| formula | space group | system | method | remark | result |
|---|---|---|---|---|---|
| MgZr5Zn4 | P4/mmm, no. 123 | - | AM05 | doubtful: it includes the strain energy of another functional's geometry | E_form -0.16 eV atom⁻¹ |
| Sn3ZnO4 | Amm2 | sheet, 2 layers | r2SCAN+D3(BJ) | - | cleaving energy 0.41 J m-2 |
| PtCu6Zn | P-6m2 | Ag substituting for Cu (site 1 of 2), 1 in 18 | r2SCAN meta-GGA | - | N(E) within ~0.4 eV of EF 0.329 states/eV per atom |
| Rb2LiCdF6 | Fm-3m, no. 225 | - | DFT (PBEsol) | - | length of lattice vector a 8.399 Å; ρ 4.532 g/cm³; mean nearest-neighbour distance 2.249 Å; mean separation ⟨d⟩ between rubidium and its 12 closest neighbors 2.970 Å |
| CaRh3Sn2 | P6mm, no. 183 | Sr-on-Ca substitution (SrCa), 1/6 substitution | r2SCAN meta-GGA | - | N(E) within ~0.4 eV of EF 0.479 states/eV per atom |
| Rb2MgCdF6 | Fm-3m, no. 225 | - | BEEF-vdW | - | electron effective mass 0.56 m_0 |
| Hf4MnRh3 | P4/mmm, no. 123 | (110) surface, 11.4 Å thick | r2SCAN meta-GGA | - | surface formation energy 1.92 J m-2 |
| Cd2In2O5 | R3m, no. 160 | (11-20) surface, 3.5 Å thick | vdW-DF2 | - | E_vac − E_CBM 5.39 eV |
| In4Al3As4Sb3 | Cm | neutral Al-on-As antisite (site 2 of 4), 42-atom cell, from the pure elements | r2SCAN+D3(BJ) | - | energy of formation 2.44 eV |
| tungsten hemiboride | I4/mcm, no. 140 | (101) surface, 9.0 Å thick | r2SCAN meta-GGA | - | mean nearest-neighbour distance 2.320 Å; geometric slab thickness excluding atomic radii 7.418 Å; shortest nearest-neighbor distance 2.286 Å |
| chalcopyrite zinc tin diarsenide | - | Fe-on-Zn substitution (FeZn), 1/8 substitution | r2SCAN+rVV10 | - | total spin moment ms of the cell 4 Bohr magnetons; maximum local spin moment 3.276 Bohr magnetons |
| Lu6In2S11O | P1, no. 1 | - | MACE-MPA-0 (machine-learned potential) | - | mixing energy relative to Lu3InO6 and Lu3InS6 in the R-3 structure 36.97 meV per atom |
| FeCo4Pt5 | Pmmm, no. 47 | - | HSE06 hybrid DFT | - | magnetic moment per atom 1.39 μB/atom |
| TaMo7N8 | Cm, no. 8 | neutral Mo vacancy (VMo) (site 1 of 5), 32-atom host supercell | DFT (PBEsol) | - | average outward breathing displacement of the defect's nearest neighbours 0.009 Å; largest host-atom relaxation distance 0.145 Å |
| Be4SeO7 | R3, no. 146 | - | r2SCAN meta-GGA | doubtful | electron effective mass 2.08 m_0 |
| Y3MnAlS7 | P63 | - | DFT (PBEsol) | not the ground state | maximum local spin moment 4.113 Bohr magnetons |
| ruthenia | P4_2/mnm, no. 136 | - | r2SCAN meta-GGA | - | N(E) within ~0.2 eV of EF 0.510 states/eV per atom |
| Y4SiSb2 | I-42d, no. 122 | Bi-on-Sb substitution (BiSb), 1/8 substitution | HSE06 hybrid DFT | - | N(E) within ~0.4 eV of EF 0.702 states/eV per atom |
| KH2NiPO5 | Pmn21 | (100) surface, 8.3 Å film | r2SCAN meta-GGA | - | ionisation energy 5.69 eV |
| MgAs3P | Pc, no. 7 | - | HSE06 hybrid DFT | - | ρ 4.158 g/cm³; mean nearest-neighbour distance 2.394 Å; length of lattice vector a 5.323 Å; lattice constant b 5.365 Å; c lattice constant 7.915 Å; β (conventional cell) 98.32 ° |
| FePdP | P4/nmm | (100) surface, 7.2 Å film | DFT-LDA | doubtful: it includes the strain energy of another functional's geometry | surface formation energy 2.28 J m-2 |
| YB2C | Pbam, no. 55 | (010) surface, 6.8 Å thick | MS-PBEl | doubtful: it includes the strain energy of another functional's geometry | surface formation energy 2.30 J m-2 |
| Y2Sc2CSb2 | I4/mmm, no. 139 | - | r2SCAN+rVV10+SOC | - | E_form -1.15 eV atom⁻¹ |
| Hf2VC3 | P-3m1, no. 164 | - | PET-OMat-S (machine-learned potential) | - | average volume per atom 11.3 A^3/atom |
| PdNi3B2 | Fmm2, no. 42 | - | r2SCAN meta-GGA | - | average volume per atom 9.4 A^3/atom |
| Si2GeSn | R-3m, no. 166 | In-on-Si substitution (InSi) (next to 1 Si and 3 Sn), 1/16 substitution | LAK | - | N(E) within ~0.4 eV of EF 0.076 states/eV per atom |
| CrB-type scandium monosilicide | - | Pb-on-Sc substitution (PbSc), 1/14 substitution | DFT (PBEsol) | - | N(E) within ~0.4 eV of EF 0.530 states/eV per atom |
| Pd3Zn2O8 | C2/m, no. 12 | neutral antisite Zn on the Pd sublattice (ZnPd) (site 1 of 2), 26-atom host supercell | DFT (PBEsol) | doubtful: the moment doesn't fit the electron count, so bands are partly filled on this k-mesh | total spin moment ms of the cell 1.701 Bohr magnetons; maximum local spin moment 0.173 Bohr magnetons |
| K2BaSnI6 | R3, no. 146 | Cs-on-K substitution (CsK) (site 1 of 2), 1/6 substitution | SCAN0 | - | calculated widest band gap in the vicinity of the Fermi level 4.455 eV; calculated electronic gap between occupied and empty levels 4.455 eV |
| SrAg2GeSi | I4mm | Al substituting for Si, 1 in 5 | optB88-vdW | - | N(E) within ~0.4 eV of EF 0.339 states/eV per atom |
| Ba3SrPt2O9 | P-3m1 | Cs substituting for Ba (9-fold site), 1 in 6 | DFT (PBEsol) | - | N(E) within ~0.4 eV of EF 0.664 states/eV per atom |
| V3WMo4 | P4/mmm, no. 123 | neutral vanadium vacancy (Vac_V) (site 2 of 3), pure-element reservoirs, 32-atom supercell | DFT (PBEsol) | - | energy of formation 4.05 eV |